Calculations on the reaction CH3CH2CH2CH2* → CH3CH2CHCH2* + H* on Ru(0001) with rev-vdW-DF2 yield a C-H bond length in the transition state (breaking bond) of 1.50 Å, an imaginary frequency of the transition state (magnitude, rigid slab) of 849 1/cm, a net Bader charge of the adsorbate at the transition state of -0.25 e and a zero-point energy correction to the forward activation energy of -0.13 eV.
With rev-vdW-DF2, we obtain for CH₃CHC* → CH₂CHC* + H* on Mo(110) a C-H bond length in the transition state (breaking bond) of 1.55 Å, an imaginary frequency of the transition state (magnitude, rigid slab) of 935 1/cm, a net Bader charge of the adsorbate at the transition state of -1.22 e and a zero-point energy correction to the forward activation energy of -0.13 eV.